First-principles data

Compound & Symmetry & System & Theory & Remark & Result \\
\hline
iron iridium boride (FeIrB) & Fdd2 & (010)-oriented surface, 9.7 Å film & GGA-PBEsol & - & magnetic moment 0.8 Bohr magnetons per atom \\
platinum telluride (PtTe) & R-3m & beryllium replacing platinum (BePt), 1 in 14 & rVV10 & - & substitutional energy 1.3 eV \\
intermetallic Co3Ni5 & Cmmm & - & GGA-PBEsol & - & density of electronic states g(E) within roughly 0.4 eV on either side of the Fermi level 1.236 states/eV per atom; spin polarization near the Fermi level -69.47 %; Voigt–Reuss–Hill shear modulus 119.8 GPa; Hill Young's modulus EH 307.3 GPa; highest spin moment of any atom 1.699 Bohr magnetons; VRH Poisson's ratio 0.283 \\
ordered Sc2Se1.5Te1.25S0.25 & Pm & - & rev-vdW-DF2 & doubtful & average electron effective mass 0.56 m₀ \\
intermetallic HfPtPdCu & I-4m2 & - & GGA-PBEsol & - & Debye temperature ΘD from the average sound velocity 310.4 K \\
intermetallic GaBi3 & Pm-3m & - & LAK & - & density of electronic states g(E) within roughly 0.4 eV on either side of the Fermi level 0.503 states/eV per atom \\
zirconium lead antimonide (Zr5Pb3Sb) & P6_3/mcm & indium replacing lead (InPb), 1 in 12 & GGA-PBEsol & - & density of electronic states g(E) within roughly 0.4 eV on either side of the Fermi level 0.532 states/eV per atom \\
yttrium germanide (Y3Ge2) & P4/mbm & (100)-oriented surface, 3.8 Å film & HSE & - & computed electronic band gap 0.0 eV \\
intermetallic LaPt2Ga & P6_3/mmc & - & GGA-PBEsol & - & density of electronic states g(E) within roughly 0.2 eV on either side of the Fermi level 0.446 states/eV per atom; Voigt–Reuss–Hill shear modulus 38.80 GPa; Hill Young's modulus EH 104.4 GPa; second-order elastic constant C11 195.9 GPa; second-order elastic constant C12 113.5 GPa; second-order elastic constant C13 76.74 GPa \\
barium palladium copper phosphide (BaPdCu5P2) & P4/mmm & neutral antisite phosphorus on the palladium sublattice (PPd), 36-atom cell & GGA-PBEsol & - & density of electronic states g(E) within roughly 0.4 eV on either side of the Fermi level 0.407 states/eV per atom \\
tantalum niobium carbide (TaNb2C2) & R-3m & (11-20)-oriented surface, 4.7 Å film & r²SCAN & - & work function 3.5 eV \\
vanadium titanium oxide (V2Ti2O7) & P-1 & - & SCAN+rVV10 & - & average electron effective mass 2.58 m₀ \\
ordered Cd0.25Hg0.75Te & R3m & (11-20)-oriented surface, 11.5 Å film & GGA-PBEsol & - & ionization energy 4.9 eV \\
D019 InTi3 & P6_3/mmc & (10-10)-oriented surface, 5.1 Å film & DFT-LDA & - & density of electronic states g(E) within roughly 0.2 eV on either side of the Fermi level 1.292 states/eV per atom \\
zirconium sulfide (ZrS2) & C2/m & neutral vacancy on the sulfur sublattice (VS) (site 2 of 3), 36-atom cell & r²SCAN & doubtful: the moment doesn't fit the electron count, so bands are partly filled on this k-mesh & total spin magnetic moment of the cell 0.532 Bohr magnetons; highest spin moment of any atom 0.159 Bohr magnetons \\
Au2AgZn & R-3m & (11-20) surface, 7.2 Å film & r²SCAN & - & nearest-neighbor distance averaged over all atoms 2.668 Å; vertical distance between the film's topmost and bottommost nuclei 5.806 Å; smallest interatomic separation 2.606 Å \\